DFT results

Q: What does LDA give for La [Im-3m]?
A: The density of states within about 0.2 eV of the Fermi level is 3.031 states/eV per atom and the mean Fermi velocity is 2.843 10⁵ m/s.

Q: What does r2SCAN give for Au3Cu3Pt2 [P2/m, No. 10] (P2/m ordering, 67% unlike pairs)?
A: The density of states within about 0.2 eV of the Fermi level is 0.332 states/eV per atom.

Q: What does HSE12 give for Cr2Ti2HfN5 [R3m, No. 160] (+1.6% equibiaxial strain in (0001))?
A: The density of states within about 0.2 eV of the Fermi level is 0.131 states/eV per atom, the spin polarisation near the Fermi level is -23.74 %, the largest spin moment on one atom is 2.627 μB, the energy relative to the unstrained cell is 9.038 meV/atom and the mean in-plane stress, positive in tension is 9.188 GPa.

Q: What does PBEsol give for AlCo2RuC [P4/mmm, No. 123]?
A: The density of states within about 0.2 eV of the Fermi level is 0.554 states/eV per atom, the spin polarisation near the Fermi level is -8.66 %, the shear modulus (Hill average) is 139.2 GPa, the Young's modulus (Hill average) is 353.9 GPa, the elastic constant C11 is 484.8 GPa and the elastic constant C12 is 135.9 GPa.

Task: estimate the r2SCAN result for CO2 [Fm-3m, No. 225] (at a pressure of 4 GPa).
Answer: density of states within about 0.2 eV of the Fermi level 0.597 states/eV per atom and mean Fermi velocity 4.178 10⁵ m/s

Task: estimate the AM05 result for Al4CuNiRh2 [Amm2, No. 38] (in the Co2NiCuAl4 lattice).
Answer: density of states within about 0.2 eV of the Fermi level 0.358 states/eV per atom

Task: estimate the optB86b-vdW result for NbZrO4 [R-3m, No. 166].
Answer: density of states within about 0.2 eV of the Fermi level 1.033 states/eV per atom

Task: estimate the r2SCAN result for Ti5C4N [Immm, No. 71] (+2.25% biaxial (010) strain at constant perpendicular cell length).
Answer: density of states within about 0.2 eV of the Fermi level 0.188 states/eV per atom, energy relative to the unstrained cell 19.44 meV/atom and mean in-plane stress, positive in tension 13.30 GPa

Q: What does r2SCAN give for Ni3BaO4 [Cmmm, No. 65] (remark: not the ground state)?
A: The density of states within about 0.2 eV of the Fermi level is 0.445 states/eV per atom, the spin polarisation near the Fermi level is -99.48 % and the largest spin moment on one atom is 1.169 μB.

Q: What does HSE06 give for Er2SbSe [R-3m]?
A: The density of states within about 0.2 eV of the Fermi level is 0.353 states/eV per atom, the spin polarisation near the Fermi level is -6.81 % and the largest spin moment on one atom is 3.015 μB.

Q: What does r2SCAN give for VAuTe2 [R-3m, No. 166] (at a pressure of 15 GPa)?
A: The density of states within about 0.2 eV of the Fermi level is 0.396 states/eV per atom.

Task: estimate the PBEsol result for Al5PtMoNb [Pmm2, No. 25].
Answer: density of states within about 0.2 eV of the Fermi level 0.430 states/eV per atom, shear modulus (Hill average) 89.75 GPa, Young's modulus (Hill average) 226.1 GPa, Poisson's ratio (Hill average) 0.260, longitudinal speed of sound in a polycrystal 6.239 km/s and transverse speed of sound in a polycrystal 3.556 km/s